DFT results

α-quartz GeO2 (P3121), Y on Ge's site next to Y on Ge's site, charge -1, spin 1/2, about C1 symmetry, nucleus: O with 2 Ge at 1.77 to 1.93 Å and 1 Y at 2.37 Å, part of the defect, 2.42 Å from the atom with the most spin / DD-PBE0 on HSE06 geometries (remark: this charge is never the stable one; the sign means little, as η is near 1) / ¹⁷O NQCC: -5.90 MHz
reaction 2 MoCl5(g) + 10/3 (CH3)2NNH2(g) → Mo2N(s) + 10/3 CH3NCH2(g) + 7/6 N2(g) + 10 HCl(g) / optB88-vdW//rev-vdW-DF2 (remark: this method missed its lab check, putting depositions too far uphill) / reaction energy (electronic): 2.40 eV / Δ<sub>r</sub>G at 200 °C, p<sub>i</sub> = 1 bar for every gas: -5.03 eV / Δ<sub>r</sub>G at 300 °C, p<sub>i</sub> = 1 bar for every gas: -6.30 eV / Δ<sub>r</sub>G at 400 °C, p<sub>i</sub> = 1 bar for every gas: -7.58 eV
amorphous SiO<sub>2</sub> (densified) containing one interstitial Co atom, q = -1, midgap Fermi level, mean over the most stable site in each supercell / DD-PBE0 on r2SCAN geometries (remark: not checked against measurements; the glass is a bond-switching model) / solution energy relative to a free cobalt atom: 2.09 eV
zero-bias MIM junction of FE ZrO<sub>2</sub>(111) (Pca2_1) with Ru(0001) on both sides, 6 cation planes thick, hcp Ru strained to fit the film, abrupt single-domain model, polarization counted from cubic fluorite, with 1/2 O removed and 1/2 F added for each outermost cation at its top interface, polarized away from the top interface, at the interface that the polarization points toward / r2SCAN+rVV10 (remark: not checked against measurements) / interfacial O–Ru contact density (O in the film, Ru in the electrode): 6.6 per nm² / smallest interatomic separation between film-side O and electrode-side Ru: 2.03 angstrom / mean interfacial bond length between film O and electrode Ru: 2.08 angstrom / interfacial Zr–Ru contact density (Zr in the film, Ru in the electrode): 30.6 per nm² / smallest interatomic separation between film-side Zr and electrode-side Ru: 2.96 angstrom / mean interfacial bond length between film Zr and electrode Ru: 3.35 angstrom
dissociation of adsorbed H<sub>2</sub> into 2 H adatoms on Mo(321) at a Cp coverage of 2.4 nm⁻², cell cross-section 1.67 nm^2 / RPBE//rev-vdW-DF2 (remark: the layer has a lower arrangement that the search missed) / energy barrier for the surface reaction from the adsorbed initial state: 0.16 eV / activation barrier for the back reaction starting from separately adsorbed products: 1.02 eV / transition-state level on the energy profile, with the gas-phase reactant as zero: -0.05 eV
(101)-oriented alpha-cristobalite SiO<sub>2</sub> with a silanol number of 4.9 OH/nm2 (all single silanols), reaction O-H* + SiH3(NsBu2) → O-SiH2(NsBu2)* + H2 (first ligand exchange; NsBu2 = di-sec-butylamido), slab area 1.63 nm² per cell / r2SCAN+rVV10 (remark: charges from the smooth valence density) / QTAIM charge on the reacting O atom at the transition state: -1.53 e / QTAIM charge on the reacting Si atom at the transition state: 2.82 e
cobalt silicide (CoSi<sub>2</sub>) (Fm-3m), aluminum atoms randomly occupying silicon lattice sites, 9% of Si sites, equivalent to 5.8 per 100 total lattice sites / PBEsol / closest Al···Al contact: 2.68 angstrom / minimum Al–Co nearest-neighbor distance: 2.32 angstrom / minimum Al–Si nearest-neighbor distance: 2.62 angstrom / closest Co···Co contact: 3.57 angstrom / minimum Co–Si nearest-neighbor distance: 2.25 angstrom / closest Si···Si contact: 2.60 angstrom
otherwise H-covered Si(001)-2×1, loss peak (mostly the Ge-H stretch of GeH bonded to three Si) in the infrared difference spectrum (after less before, reacting groups only, field normal to the surface, 20 cm-1 line width) of the step Br* + H* → HBr(g) (at neighbouring atoms of two dimers in one row (Ge-Br and Ge-H)), 2.4 nm² cell / r2SCAN+rVV10 (remark: the product may have lower forms) / band position (harmonic approximation): 2089 cm-1